Simulation summary

- InGaZnO4 [P2/m], Al on Zn's site next to interstitial O, Ga and Zn ordered in rows, charge 0, spin 1/2, about C1 symmetry, nucleus: Ga with 5 O at 1.82 to 2.18 Å, 1.82 Å from the atom with the most spin: DD-PBE0 on HSE06 geometries (remark: this charge is never the stable one) quadrupole coupling eQVzz/h of ⁶⁹Ga -38.2 MHz, net spin on the atom (in its Voronoi cell) -0.006 electrons
- wurtzite GaN [P63mc], Co on Ga's site, charge 0, spin 2, about Cs symmetry, nucleus: Ga with 4 N at 1.94 to 1.95 Å, 3.18 Å from the atom with the most spin, mean of 2 alike, the higher in isotropic coupling's size of 2 such: DD-PBE0 on HSE06 geometries quadrupole coupling eQVzz/h of ⁶⁹Ga -2.40 MHz, net spin on the atom (in its Voronoi cell) 0.011 electrons
- β-Ga2O3, nitrogen replacing oxygen complexed with carbon replacing oxygen, charge 0, spin 1/2, on the O site with 3 Ga at a mean 1.87 Å and the O site with 3 Ga at a mean 1.87 Å, about Cs symmetry, nucleus: Ga with 5 O at 1.95 to 2.21 Å and 1 C at 2.01 Å, 2.01 Å from the atom with the most spin: DD-PBE0 on HSE06 geometries (remark: this charge is never the stable one) quadrupole coupling eQVzz/h of ⁶⁹Ga -43.3 MHz, net spin on the atom (in its Voronoi cell) -0.003 electrons